{"compound": "RuNi3Mn2Sc2", "space_group": "Fmmm, no. 69", "method": "r²SCAN", "net spin moment [μB/atom]": 1.2}
{"compound": "Al4Mn", "space_group": "Im-3m, no. 229", "method": "PET-OMat-S (machine-learned potential)", "highest Gamma-point phonon wavenumber of the calculated cell [1/cm]": 412.5}
{"compound": "ordered Ba0.5Sr0.5FeO3", "space_group": "Fm-3m, no. 225", "method": "HSE06", "net spin moment [μB/atom]": 0.8}
{"compound": "AgLaMgCa", "space_group": "P4mm, no. 99", "method": "r²SCAN+SOC", "average DOS within approximately ±0.2 eV of the Fermi level [states/eV per atom]": 0.804}
{"compound": "Hg2STe", "space_group": "P-4m2", "system": "+3% biaxial strain in the (001) plane", "method": "Stillinger-Weber (force field)", "volume [Å3/atom]": 30}
{"compound": "magnesium dibromide (MgBr2)", "space_group": "P63mc, no. 186", "method": "mTASK", "calculated minimum direct band gap [eV]": 8.207, "measured": "MgBr2 (P-3m1): band gap = 8.2 eV"}
{"compound": "ordered W0.5Mo0.5Rh3", "space_group": "P-6m2, no. 187", "method": "GGA-PBEsol", "compression modulus [GPa]": 314}
{"compound": "InZn", "space_group": "P63/mmc, no. 194", "method": "GGA-PBEsol", "in-plane ρλ product [10⁻¹⁶ Ω m²]": 9.482, "c-axis resistivity–mean free path product [10⁻¹⁶ Ω m²]": 10.11}
{"compound": "SnPb3STe3", "space_group": "R3m, no. 160", "system": "uniaxial strain ∥ [0001]: -2%", "method": "GGA-PBEsol", "calculated band gap [eV]": 0.3}
{"compound": "VYOSe2", "space_group": "C2/m, no. 12", "system": "under 2.5 GPa", "method": "GGA-PBEsol", "remark": "without LO-TO splitting", "highest optical phonon frequency at Γ [1/cm]": 481}
{"compound": "θ-Ni2Si", "space_group": "P63/mmc", "method": "HSE06", "remark": "without LO-TO splitting", "highest optical phonon frequency at Γ [1/cm]": 402}
{"compound": "Ru2Re", "space_group": "P63/mmc, no. 194", "method": "HSE06", "remark": "doubtful: it includes the strain energy of another functional's geometry", "E_form [eV/atom]": -0.1}
{"compound": "vanadium tetraphosphide (VP4)", "space_group": "C2/c, no. 15", "system": "biaxial ε∥ = -0.8%, (100) plane", "method": "r²SCAN", "average DOS within approximately ±0.2 eV of the Fermi level [states/eV per atom]": 0.441, "strain energy per atom [meV atom⁻¹]": 1.495, "mean in-plane normal stress in the tension-positive convention [GPa]": -1.987}
{"compound": "Tl2RbGd3S6", "space_group": "C2/m, no. 12", "method": "GGA-PBEsol", "calculated band gap [eV]": 1.1}
{"compound": "LaPdGe2Si", "space_group": "I4mm", "method": "GGA-PBEsol", "average DOS within approximately ±0.2 eV of the Fermi level [states/eV per atom]": 0.263}
{"compound": "AlRhCo2", "space_group": "P4/mmm, no. 123", "method": "r²SCAN-L", "volume [Å3/atom]": 12}
{"compound": "SbAlO3", "space_group": "R3m, no. 160", "method": "GGA-PBEsol", "average high-frequency dielectric constant": 5.342, "static refractive index n(0) averaged over directions": 2.311, "birefringence (ne − no)": -0.145}
{"compound": "ZrHf2Ru3", "space_group": "P4/mmm", "system": "on the lattice of ZrTi2Ru3", "method": "optB88-vdW", "average DOS within approximately ±0.2 eV of the Fermi level [states/eV per atom]": 0.265}
{"compound": "ordered In0.5Al0.5Sb0.25As0.75", "space_group": "Cm, no. 8", "method": "r²SCAN+D3(BJ)+SOC", "harmonic average of the effective mass of holes over crystal directions [m_0]": 0.149}
{"compound": "ordered In0.2Ga0.6Al0.2Sb", "space_group": "R3m, no. 160", "method": "HISS", "calculated minimum direct band gap [eV]": 0.859, "harmonic average of the effective mass of holes over crystal directions [m_0]": 0.143}
{"compound": "InAuI2", "space_group": "C2/m", "system": "+1% uniaxial strain along [100], other dimensions held", "method": "HSE06", "calculated minimum direct band gap [eV]": 2.031, "strain energy per atom [meV atom⁻¹]": 0.325, "uniaxial stress σ (positive in tension) [GPa]": 0.244}
{"compound": "Al2NP", "space_group": "Cm", "system": "-1% uniaxial strain along [100]", "method": "sX-LDA", "calculated band gap [eV]": 0.6}
{"compound": "RhAu7", "space_group": "Fm-3m, no. 225", "method": "MS2", "average DOS within approximately ±0.2 eV of the Fermi level [states/eV per atom]": 0.550}
{"compound": "InAlS2", "space_group": "Pnma", "method": "PET-OMat-S (machine-learned potential)", "remark": "doubtful", "isotropic average of the lattice thermal conductivity tensor at room temperature [W/m-K]": 0.753, "lattice thermal conductivity (κxx + κyy + κzz)/3 at room temperature with one isotope per element [W/m-K]": 0.757}
{"compound": "IrTi", "space_group": "Cmmm, no. 65", "system": "biaxial ε∥ = -1.5%, (001) plane", "method": "r²SCAN", "remark": "without LO-TO splitting", "highest optical phonon frequency at Γ [1/cm]": 321}
{"compound": "Co2LaMgP2", "space_group": "P-3m1, no. 164", "method": "PET-OMat-S (machine-learned potential)", "E_form [eV/atom]": -0.8}
{"compound": "Sn3Si4C3", "space_group": "Cm, no. 8", "method": "MACE-MPA-0 (machine-learned potential)", "E_form [eV/atom]": 0.3}
{"compound": "Bi2CuRuO6", "space_group": "R3, no. 146", "method": "GGA-PBEsol", "remark": "not the ground state; without LO-TO splitting", "highest optical phonon frequency at Γ [1/cm]": 587}
{"compound": "Na3HgF6", "space_group": "R3", "system": "at 12 GPa", "method": "HSE12s", "remark": "doubtful: a missing or small moment may come from starting with too little spin, or none", "calculated band gap [eV]": 0.0}
{"compound": "CuNi2Ta", "space_group": "I4/mmm, no. 139", "method": "MACE-MPA-0 (machine-learned potential)", "shear modulus (VRH average) [GPa]": 89.49, "VRH Young's modulus [GPa]": 233.8, "single-crystal elastic constant C11 [GPa]": 266.3, "single-crystal elastic constant C12 [GPa]": 150.5, "single-crystal elastic constant C13 [GPa]": 172.7, "single-crystal elastic constant C33 [GPa]": 293.7}
{"compound": "GaYSe3", "space_group": "R3m, no. 160", "method": "HSE06+D3(BJ)", "calculated minimum direct band gap [eV]": 1.139, "harmonic average of the effective mass of holes over crystal directions [m_0]": 0.514}
{"compound": "NiPdGe", "space_group": "P4/nmm, no. 129", "system": "+1.5% uniaxial deformation along [110], cell otherwise fixed", "method": "HSE06", "calculated band gap [eV]": 0.0}